Q: What does r²SCAN+rVV10//rev-vdW-DF2 give for adsorbed Al(CH3)2 on Al-terminated RuAl(100) carrying 13.0 pre-adsorbed F per nm² (periodic surface cell of 1.07 square nanometres) (remark: the same calculation in rev-vdW-DF2 missed its lab check on clean surfaces; the surface itself rearranges; it binds differently on the clean surface)?
A: The change in E_ads with respect to the pristine surface (positive = less strongly bound) is -2.02 eV.

Q: What does RPBE//rev-vdW-DF2 give for Cu(P(CH3)3)Cp adsorbed on Al-terminated θ-CuAl2(001) precovered with 6.6 CH3 per nm² (periodic surface cell of 1.83 square nanometres) (remark: the same calculation in rev-vdW-DF2 missed its lab check on clean surfaces; it binds differently on the clean surface)?
A: The change in E_ads with respect to the pristine surface (positive = less strongly bound) is 0.77 eV.

Q: What does r²SCAN+rVV10//rev-vdW-DF2 give for Ir(MeCp)(cod) adsorbed on Ir(111) precovered with 3.7 NH per nm² (1.61 nm² cell, cod: 1,5-cyclooctadiene) (remark: the same calculation in rev-vdW-DF2 missed its lab check on clean surfaces; the layer has a lower arrangement that the search missed; the search may have missed a lower arrangement of the layer; it binds differently on the clean surface)?
A: The change in E_ads with respect to the pristine surface (positive = less strongly bound) is 0.33 eV.

Q: What does RPBE//rev-vdW-DF2 give for Ru(CO)5 on the (0001) surface of ruthenium precovered with 10.1 oxygen atoms per nm² (periodic surface cell of 1.59 square nanometres) (remark: the same calculation in rev-vdW-DF2 missed its lab check on clean surfaces; an adsorbed state may be short-lived; a ligand is bound by another atom than usual; it may split as it lands)?
A: The change in E_ads with respect to the pristine surface (positive = less strongly bound) is 2.18 eV.

Task: estimate the RPBE//rev-vdW-DF2 result for MoCl5(ads) on CH3-precovered Mo(321) with a CH3 areal density of 7.2 × 10^14 cm⁻² (periodic surface cell of 1.11 square nanometres) (remark: the same calculation in rev-vdW-DF2 missed its lab check on clean surfaces; the layer rearranges into a higher form than its reference, and a lower one may exist; an adsorbed state may be short-lived; it may split as it lands; the search may have missed a lower arrangement of the layer).
Answer: change in E_ads with respect to the pristine surface (positive = less strongly bound) 5.51 eV

Q: What does rev-vdW-DF2 give for SiH3N(CH3)2 adsorbed on Co/Si-terminated CoSi(100) precovered with 3.4 N(CH3)2 per nm² (1.17 nm² cell) (remark: this method missed its lab check on clean surfaces; the layer rearranges into a higher form than its reference, and a lower one may exist; it may split as it lands; an adsorbed state may be short-lived)?
A: The change in E_ads with respect to the pristine surface (positive = less strongly bound) is 0.89 eV.

Q: What does optB88-vdW//rev-vdW-DF2 give for adsorbed Si3H8 on Si-terminated Mo3Si(110) carrying 5.9 pre-adsorbed I per nm² (periodic surface cell of 1.35 square nanometres) (remark: the same calculation in rev-vdW-DF2 missed its lab check on clean surfaces; it may split as it lands; it binds differently on the clean surface)?
A: The change in E_ads with respect to the pristine surface (positive = less strongly bound) is 1.45 eV.

Task: estimate the RPBE//rev-vdW-DF2 result for Rh(hfac)(CO)2 adsorbed on Rh(211) precovered with 11.2 B per nm² (1.78 nm² cell, hfac: hexafluoroacetylacetonate) (remark: the same calculation in rev-vdW-DF2 missed its lab check on clean surfaces; it binds differently on the clean surface).
Answer: change in E_ads with respect to the pristine surface (positive = less strongly bound) 0.81 eV

Task: estimate the RPBE//rev-vdW-DF2 result for CoCl(ads) on (Al,Co)-terminated CoAl(110) with Cl preadsorbed at 6.6 nm⁻² (periodic surface cell of 0.91 square nanometres) (remark: the same calculation in rev-vdW-DF2 missed its lab check on clean surfaces; the program warned about an electronic state).
Answer: change in E_ads with respect to the pristine surface (positive = less strongly bound) 1.04 eV